crystal; symmetry; system; method; remark; ΔE_f [eV]
Ge₇Si₇C₂; Cm; Siᵢ⁰ defect, 32-site supercell, all Δμ = 0 relative to the elemental phases; optB88-vdW; doubtful: it includes the strain energy of another functional's geometry; 1.69
PbTe2; Pa-3; neutral Pb-on-Te antisite, 24-atom cell, Pb-rich; LDA; -; 0.46